Compound; Symmetry; Case; Theory; Remark; Result
PbSnRu2O6 (lead tin ruthenium oxide); R3, rhombohedral; Ru-site Cr (site 1 of 2), 1 in every 6 substituted; DFT-r2SCAN; -; "near-Fermi-level density of states (DOS, window half-width ≈ 0.4 eV) 0.375 states/eV per atom; spin polarisation near the Fermi level -75.59 %; cell spin magnetic moment 8 μ_B; largest atomic spin magnetic moment 2.557 μ_B"
Zr6PdSe2; -; (10-10) film, about 13 Å thick (on the ordered crystal's own axes), with Sn for the outermost Zr; DFT-PBEsol; -; theoretical energy band gap 0.00 eV
B1 PbTe; -; Pb-site Mo, 1 in every 16 substituted; PBEsol+DMFT; -; "largest long-lived d-shell local moment in the paramagnetic state 3.436 μ_B; largest instantaneous d-shell moment m_inst 3.619 μ_B"
LuCuO2; R-3m; (11-20) surface, 5.1 Å film; r²SCAN+rVV10; -; ionization energy 3.76 eV
MgCdZn3Te5 (magnesium cadmium zinc telluride); R3m, rhombohedral; (11-20) facet, film thickness 8.8 Å; DFT-r2SCAN; -; surface energy σ 0.29 J m⁻²
Y2VAsO8; I-4m2, tetragonal; -; SevenNet-0+D3(BJ) (machine-learned potential); -; lowest zone-center optical phonon frequency (negative if imaginary) 80.88 cm^-1
LaRh3Ga2 intermetallic; P6/mmm, hexagonal; neutral C interstitial, vs. pure elements, 36 atoms/cell; PET-OMAD-S (machine-learned potential); -; defect formation enthalpy ΔHf 1.29 eV
Bi2Sb4Se3Te6; P3m1, trigonal; neutral Bi vacancy (next to 3 Se and 3 Te), vs. pure elements, 45 atoms/cell; DFT-PBEsol; doubtful: it includes the strain energy of another functional's geometry; defect formation enthalpy ΔHf 2.29 eV
ScCu4In3O8 (scandium copper indium oxide); P2/m, monoclinic; neutral In vacancy (site 2 of 3), 32 atoms/cell; DFT-r2SCAN; -; "theoretical maximum gap around the Fermi energy 0.947 eV; theoretical ε(lowest unoccupied) − ε(highest occupied) 0.000 eV"
Ba2Mg2SiGe; Pmc2_1, orthorhombic; -; mBEEF; -; theoretical energy band gap 0.40 eV
SrMnIrP2; I-4m2; -; MACE-MPA-0 (machine-learned potential); -; bulk modulus B0 70 GPa
InB5N4As2; Cm, monoclinic; neutral B vacancy (site 3 of 5), vs. pure elements, 36 atoms/cell; SG4; doubtful: it includes the strain energy of another functional's geometry; defect formation enthalpy ΔHf -0.72 eV
Y2Pd9Te; P4/mmm; In substituting for Pd (site 2 of 4), 1 in 36; DFT-r2SCAN; -; substitution energy -0.32 eV
AlGaS3 (aluminum gallium sulfide); Cc, monoclinic; -; DFT-r2SCAN; -; "D_calc 2.654 g/cm3; mean nearest-neighbour distance 2.238 Å; lattice constant a 9.550 Å; b 9.538 Å; unit cell dimension c 7.123 Å; lattice angle β of the conventional cell 131.9 degrees"
Sr2Au4InSi3; P-4m2; -; DFT-HSE06; -; near-Fermi-level density of states (DOS, window half-width ≈ 0.4 eV) 0.316 states/eV per atom
Nb5Se2; I4/mmm; sheet, 1 layer; MS-B86bl; -; near-Fermi-level density of states (DOS, window half-width ≈ 0.2 eV) 0.778 states/eV per atom